Computed values

PBEsol gives Ir replacing Mg (site 1 of 2) in Mg<sub>2</sub>SiO<sub>4</sub> in P-3m1 (1 in 12) a ΔE<sub>sub</sub> of 8.33 eV.